Calculated properties

CrMo3WC5 (Amm2) by DFT (PBEsol) => electronic density of states near the Fermi level (within about 0.4 eV) 0.244 states/eV per atom
NbTiZr2N4 (P4mm) by HSE06 hybrid DFT => electronic density of states near the Fermi level (within about 0.4 eV) 0.289 states/eV per atom
ZnPd4Y2Si3 (P-4m2) by HISS => electronic density of states near the Fermi level (within about 0.4 eV) 0.389 states/eV per atom
Ca6Mg2N (Fm-3m), neutral Ca vacancy, 36-atom cell by DFT (PBEsol) => electronic density of states near the Fermi level (within about 0.4 eV) 0.838 states/eV per atom
Nb6VPd (I4/mmm), W substituting for V, 1 in 4 by r2SCAN+SOC => electronic density of states near the Fermi level (within about 0.4 eV) 0.950 states/eV per atom
CrFe3Co4 (Fmm2) by EV93 (remark: doubtful) => electronic density of states near the Fermi level (within about 0.4 eV) 1.262 states/eV per atom, DOS spin polarization near E_F -12.74 %, largest local magnetic moment (spin contribution) 2.219 Bohr magnetons
BiCu3S4 (I-42m), neutral V(Bi), 32-atom supercell by HSE06 hybrid DFT => electronic density of states near the Fermi level (within about 0.4 eV) 0.480 states/eV per atom
L12 Ru3Nb, Zr(Nb), 25% Zr-doped by DFT (PBEsol) => electronic density of states near the Fermi level (within about 0.4 eV) 1.113 states/eV per atom
RhIn5 (Pmma), Pb substituting for In (site 2 of 4), 1 in 20 by HSE06 hybrid DFT => electronic density of states near the Fermi level (within about 0.4 eV) 0.295 states/eV per atom
LaRuIrP2 (P4/nmm), neutral H interstitial, 30-atom cell by optB88-vdW => electronic density of states near the Fermi level (within about 0.4 eV) 0.361 states/eV per atom
Al2La3Mg (P-3m1), neutral V(Al) (site 3 of 3), 48-atom supercell by DFT (PBEsol) => electronic density of states near the Fermi level (within about 0.4 eV) 0.808 states/eV per atom
RhCa2 (Fm-3m), Pt(Rh), substitution level 1/16 by HSE12s => electronic density of states near the Fermi level (within about 0.4 eV) 0.509 states/eV per atom
VNbB (I4/mmm), neutral v(B), 30-atom supercell by r2SCAN+SOC => electronic density of states near the Fermi level (within about 0.4 eV) 0.495 states/eV per atom
Hf4InGaN2 (P-6m2), As substituting for N, 1 in 8 by HISS => electronic density of states near the Fermi level (within about 0.4 eV) 0.265 states/eV per atom
BaHfAs2 (R-3m), neutral As vacancy, 28-atom cell by r2SCAN+SOC => electronic density of states near the Fermi level (within about 0.4 eV) 0.325 states/eV per atom
Al3NiMg2 (P63/mmc) by r2SCAN meta-GGA => electronic density of states near the Fermi level (within about 0.4 eV) 0.299 states/eV per atom
FePt3Cu4 (P-1) by DFT (PBEsol) => electronic density of states near the Fermi level (within about 0.4 eV) 0.595 states/eV per atom, DOS spin polarization near E_F -35.83 %, largest local magnetic moment (spin contribution) 2.869 Bohr magnetons
Al4NiIr2Ru (P4mm), Cu(Ir) (14-fold site), substitution level 1/8 by r2SCAN meta-GGA => electronic density of states near the Fermi level (within about 0.4 eV) 0.294 states/eV per atom
ZrHf3C2S2 (P3m1) by r2SCAN-L => electronic density of states near the Fermi level (within about 0.4 eV) 0.213 states/eV per atom
WVN2 (P3m1), Mn(V) (site 3 of 3), substitution level 1/12 by DFT (PBEsol) => electronic density of states near the Fermi level (within about 0.4 eV) 0.432 states/eV per atom, DOS spin polarization near E_F 3.17 %, total magnetic moment per cell 2.196 Bohr magnetons, largest local magnetic moment (spin contribution) 2.323 Bohr magnetons
BaFe4Sb12 (Im-3), neutral Sb vacancy, 34-atom cell by DFT (PBEsol) => electronic density of states near the Fermi level (within about 0.4 eV) 0.794 states/eV per atom, DOS spin polarization near E_F -8.04 %, total magnetic moment per cell 0.698 Bohr magnetons, largest local magnetic moment (spin contribution) 0.248 Bohr magnetons
Cu8Y3Mg (Cm), neutral V(Cu) (site 4 of 4), 36-atom supercell by r2SCAN+D3(BJ)-ATM => electronic density of states near the Fermi level (within about 0.4 eV) 0.571 states/eV per atom
RhCr2 (Fd-3m), Au(Rh), substitution level 1/8 by revTPSS => electronic density of states near the Fermi level (within about 0.4 eV) 0.894 states/eV per atom
HfZrSe2Te2 (Pm), neutral Te vacancy (site 1 of 4), 24-atom cell by r2SCAN meta-GGA => electronic density of states near the Fermi level (within about 0.4 eV) 0.343 states/eV per atom